DFT results

formula  symmetry  system  functional  remark  result
Be3HgS4  P-43m  on the lattice of Be3HgSe4  SevenNet-0 (machine-learned potential)  -  Voigt–Reuss–Hill shear modulus 21.19 GPa; VRH-averaged elastic modulus E 53.84 GPa; elastic constant C11 77.00 GPa; elastic constant C12 20.16 GPa; elastic constant C44 17.38 GPa; Hill-averaged Poisson ratio 0.271
Ag7Cd  Fm-3m  in the Ag7In lattice  HSE06  doubtful  Voigt–Reuss–Hill shear modulus 11.29 GPa; VRH-averaged elastic modulus E 32.37 GPa; elastic constant C11 84.59 GPa; elastic constant C44 27.18 GPa; Hill-averaged Poisson ratio 0.434; polycrystalline longitudinal sound velocity 3.118 km s⁻¹
K2CaZrSe4  P2/m  -  PET-MAD-S 1.6 (machine-learned potential)  -  Voigt–Reuss–Hill shear modulus 26.24 GPa; VRH-averaged elastic modulus E 64.25 GPa; Hill-averaged Poisson ratio 0.224; polycrystalline longitudinal sound velocity 4.354 km s⁻¹; transverse acoustic velocity v_T in polycrystalline form 2.595 km s⁻¹; Θ_D (elastic) 281.7 K
Ni2AgCu4  Imm2  -  PET-OMat-S (machine-learned potential)  -  Voigt–Reuss–Hill shear modulus 48.03 GPa; VRH-averaged elastic modulus E 130.0 GPa; Hill-averaged Poisson ratio 0.353; polycrystalline longitudinal sound velocity 4.785 km s⁻¹; transverse acoustic velocity v_T in polycrystalline form 2.280 km s⁻¹; Θ_D (elastic) 330.7 K
Cd5ZnSTe5  P3m1  -  Stillinger-Weber (force field)  -  Voigt–Reuss–Hill shear modulus 22.10 GPa; VRH-averaged elastic modulus E 57.37 GPa; elastic constant C11 80.21 GPa; elastic constant C12 33.90 GPa; elastic constant C13 29.37 GPa; elastic constant C33 80.05 GPa
Nb4Co3  P6/mmm  -  PET-OMat-S (machine-learned potential)  -  Voigt–Reuss–Hill shear modulus 86.39 GPa; VRH-averaged elastic modulus E 224.7 GPa; elastic constant C11 327.2 GPa; elastic constant C12 113.8 GPa; elastic constant C13 109.3 GPa; elastic constant C33 369.3 GPa
Zr2MoGe2  P4/mbm  in the Ti2MoGe2 lattice  PET-OMAD-S (machine-learned potential)  -  Voigt–Reuss–Hill shear modulus 150.9 GPa; VRH-averaged elastic modulus E 382.7 GPa; elastic constant C11 445.0 GPa; elastic constant C12 193.9 GPa; elastic constant C13 200.5 GPa; elastic constant C33 401.0 GPa
CsKLiSb  P21/m  in the CsRbLiSb lattice  PET-MAD-S 1.6+D3(BJ) (machine-learned potential)  -  Voigt–Reuss–Hill shear modulus 7.02 GPa; VRH-averaged elastic modulus E 17.48 GPa; Hill-averaged Poisson ratio 0.244; polycrystalline longitudinal sound velocity 2.574 km s⁻¹; transverse acoustic velocity v_T in polycrystalline form 1.498 km s⁻¹; Θ_D (elastic) 144.8 K